Calculated properties

CaMgAg4Al2 (space group R-3m) was studied in r2SCAN, where its color coordinate L* equals 86, its CIE 1976 a* coordinate equals 2, its b* value equals 13 and its C*_ab equals 13.
Within r2SCAN, ZrNiIrZn (space group I-4m2) is found to have a color coordinate L* of 77, a CIE 1976 a* coordinate of 2, a b* value of 3 and a C*_ab of 3.
Within r2SCAN, CsCl-type Mg0.5Hg0.5 is found to have a color coordinate L* of 97, a CIE 1976 a* coordinate of -6, a b* value of 12 and a C*_ab of 14.
Hf2Ni5Cu2 (space group C2/m) was studied in r2SCAN, where its color coordinate L* equals 81, its CIE 1976 a* coordinate equals 1, its b* value equals 6 and its C*_ab equals 6.
YCuGa (space group Pnma) was studied in r2SCAN, where its color coordinate L* equals 75, its CIE 1976 a* coordinate equals 2, its b* value equals 10 and its C*_ab equals 10.
YMg4Ga2 (space group Cmmm) was studied in r2SCAN, where its color coordinate L* equals 84, its CIE 1976 a* coordinate equals 2, its b* value equals -3 and its C*_ab equals 3.
Within r2SCAN, La4IrPt2 (space group C2/m) is found to have a color coordinate L* of 72, a CIE 1976 a* coordinate of 7, a b* value of 3 and a C*_ab of 8.
Within r2SCAN, Y3Rh2Si4 (space group C2/m) is found to have a color coordinate L* of 73, a CIE 1976 a* coordinate of 2, a b* value of 1 and a C*_ab of 2.
Within r2SCAN, L12-ordered CuAu3 is found to have a color coordinate L* of 82, a CIE 1976 a* coordinate of 7, a b* value of 16 and a C*_ab of 18.
TaV2Ga2 (space group C2/m) was studied in r2SCAN, where its color coordinate L* equals 78, its CIE 1976 a* coordinate equals 1, its b* value equals 0.00 and its C*_ab equals 1.
Within r2SCAN, Ag3Cd4 (space group Immm) is found to have a color coordinate L* of 88, a CIE 1976 a* coordinate of 3, a b* value of -1 and a C*_ab of 3.
Within r2SCAN, Cu4AgZn5 (space group P4/mmm) is found to have a color coordinate L* of 88, a CIE 1976 a* coordinate of 16, a b* value of 29 and a C*_ab of 33.
Within r2SCAN, Y3Ir3Si (space group C2/m) is found to have a color coordinate L* of 79, a CIE 1976 a* coordinate of 2, a b* value of 1 and a C*_ab of 3.
ordered BaPt3Sn0.5Si0.5 (space group C2/m) was studied in r2SCAN, where its color coordinate L* equals 78, its CIE 1976 a* coordinate equals 0.00, its b* value equals 1 and its C*_ab equals 1.
Within r2SCAN, ScTiRu2 (space group P4/mmm) is found to have a color coordinate L* of 78, a CIE 1976 a* coordinate of -1, a b* value of 1 and a C*_ab of 2.
Ti2S3 (space group R-3) was studied in r2SCAN, where its color coordinate L* equals 63, its CIE 1976 a* coordinate equals -5, its b* value equals 3 and its C*_ab equals 6.
Within r2SCAN, Pd6GaGe (space group I-42m) is found to have a color coordinate L* of 82, a CIE 1976 a* coordinate of -2, a b* value of 5 and a C*_ab of 6.
Within r2SCAN, HfRhPdGa (space group I-4m2) is found to have a color coordinate L* of 78, a CIE 1976 a* coordinate of -4, a b* value of 2 and a C*_ab of 4.
BaPtAg2 (space group R3m) was studied in r2SCAN, where its color coordinate L* equals 71, its CIE 1976 a* coordinate equals 3, its b* value equals -3 and its C*_ab equals 5.
Within r2SCAN+rVV10, TiTe2 (space group R-3m) is found to have a color coordinate L* of 64, a CIE 1976 a* coordinate of -3, a b* value of -2 and a C*_ab of 4.
Within r2SCAN, Y2PdPt (space group P21/m) is found to have a color coordinate L* of 73, a CIE 1976 a* coordinate of 1, a b* value of 0.00 and a C*_ab of 1.
Ca4Mg3Ir2 (space group C2/m) was studied in r2SCAN, where its color coordinate L* equals 77, its CIE 1976 a* coordinate equals 2, its b* value equals 8 and its C*_ab equals 8.
Within r2SCAN, PdCuAg (space group Cmcm) is found to have a color coordinate L* of 80, a CIE 1976 a* coordinate of 2, a b* value of 2 and a C*_ab of 3.
YZrIn2 (space group P4/mmm) was studied in r2SCAN, where its color coordinate L* equals 75, its CIE 1976 a* coordinate equals 0.00, its b* value equals 1 and its C*_ab equals 1.